DFT results

formula & system & theory & remark & centre-of-mass height above the mid-plane of the sheet [Å] & radial distance of the mass center from the surface normal through the defect center [Å] & acute angle between the molecule's axis and the sheet's normal [degrees] & net Bader charge on the molecule [e] & min. r(H_mol···C_sheet) [Å] & H-H bond length in the molecule [Å] \\
\hline
one H2 molecule on free-standing graphene with a single C vacancy & in its physisorption well & r²SCAN+rVV10 & the molecule can also react with the sheet & 3.05 & 0.14 & 14 & 0.00 & 3.00 & 0.744 \\